DFT results

crystal  system  theory  remark  result
SiBrCH₃/Mo(110) adsorption system  -  rev-vdW-DF2  this method missed its lab check; some starts fell apart, so it may be short-lived  formation energy relative to CH₄(g), SiH₄(g), HBr(g) and H₂(g) -1.90 eV
CH₃CH₂CH₂CH/Ir(100) adsorption system  -  RPBE//rev-vdW-DF2  the same calculation in rev-vdW-DF2 missed its lab check  ΔEf [CH₄(g)/H₂(g) reference] 3.15 eV
CH₂ adsorbed on the Al/Ru-terminated RuAl(110) surface  -  r2SCAN+rVV10//rev-vdW-DF2  the same calculation in rev-vdW-DF2 missed its lab check; the slab's lower magnetic state isn't used  ΔEf [CH₄(g)/H₂(g) reference] 0.61 eV
near-interface Si vacancy at nitrided SiO₂ on the polar faces of 4H-SiC  3.2 Å into the 4H-SiC from interface 1, the Si face, (0001), of 4H-SiC against nitrided SiO2, at a site bonded to 4 C, Fermi level at the VBM of 4H-SiC, against Si  r²SCAN  one site in one model; the defect moves or rebonds away from this site; a broken-symmetry spin state; not checked against measurements  E_form(q = 0) 6.81 eV
Rh(MeCp) adsorbed on Rh(100)  -  RPBE//rev-vdW-DF2  the same calculation in rev-vdW-DF2 missed its lab check; a ligand is bound by another atom than usual; an adsorbate's ring lies on the surface, and has nearly left its metal  formation energy with Rh(s), CH₄(g) and H₂(g) as reference states 6.87 eV
atomic H adsorbed on Ru/Si-terminated CsCl-type RuSi(110) precovered with 6.2 CO per nm²  supercell area of 0.97 nm²  r2SCAN+rVV10//rev-vdW-DF2  the same calculation in rev-vdW-DF2 missed its lab check on clean surfaces  formation energy relative to H₂(g) -0.30 eV; shift in adsorption energy vs. the clean surface (positive if weaker) -0.02 eV
HfNBr₃ adsorbed on the Hf/N-terminated HfN(100) surface  -  rev-vdW-DF2  this method missed its lab check  formation energy ΔEf with respect to solid hafnium and gaseous HBr, NH₃ and H₂ -8.40 eV
AlCpI adsorbed on Al-terminated NiAl(100)  -  RPBE//rev-vdW-DF2  the same calculation in rev-vdW-DF2 missed its lab check; an adsorbate's ring lies on the surface, and has nearly left its metal; some starts fell apart, so it may be short-lived  formation energy ΔEf with respect to solid aluminum and gaseous CH₄, HI and H₂ 4.35 eV
C2 on the (001) face of Al/Cu-terminated η2-CuAl in the b < c < a setting  -  RPBE//rev-vdW-DF2  the same calculation in rev-vdW-DF2 missed its lab check  ΔEf [CH₄(g)/H₂(g) reference] 4.58 eV